Calculated properties

Within r²SCAN, Cs2Te3 [Cmc2_1, No. 36] (+2% uniaxial strain along [100]) is found to have a direction-averaged hole mass mh (harmonic mean) of 1.349 m_0, an E_strained − E_unstrained of 0.822 meV per atom and a uniaxial normal stress (compression negative) of 0.294 GPa.

Within MACE-MPA-0 (machine-learned potential), Zn2GeSiAs4 [I-42m, No. 121] is found to have an elastic stiffness constant C44 of 36.81 GPa, a ν (Hill average) of 0.312, a longitudinal wave velocity of the polycrystalline aggregate of 4.571 km s⁻¹, a transverse sound velocity vt of the polycrystalline aggregate of 2.388 km s⁻¹ and a Debye temperature ΘD from the average sound velocity of 279.9 K.

C3Se8 [P-1] (at 1 GPa) was studied in HISS, where its calculated band gap Eg equals 1.9 eV.

CuRhMg5 [P4/mmm, No. 123] (on the lattice of Mg5RhAg) was studied in r²SCAN, where its calculated band gap Eg equals 0.0 eV.

Within GGA-PBEsol, platinum [R-3m, No. 166] is found to have a density of states within about 0.2 eV of the Fermi energy of 1.843 states/eV per atom, a ⟨vF⟩ of 3.486 10⁵ m/s, an isotropic shear modulus μ (Hill approximation) of 59.40 GPa, a Young's modulus (Voigt–Reuss–Hill average) of 166.6 GPa, an elastic stiffness constant C11 of 416.4 GPa and an elastic stiffness constant C12 of 236.4 GPa. Experimentally, Pt (fcc, Fm-3m) has a Young's modulus of 172 GPa. Experimentally, Pt (phase not stated) has a shear modulus of 61 GPa (78 K, wire, torsional oscillation).

Within DFT-LDA, carbon ditelluride [Cmce, No. 64] is found to have a density of states within about 0.2 eV of the Fermi energy of 0.113 states/eV per atom.

thiocarbamide [P2_1/c, No. 14] (at 8 GPa) was studied in r2SCAN+D3(BJ), where its direction-averaged hole mass mh (harmonic mean) equals 1.283 m_0.

Within GGA-PBEsol, SnGeSi6 [I-4, No. 82] (+1.2% biaxial strain in the (100) plane) is found to have a volume of 22 Å3/atom.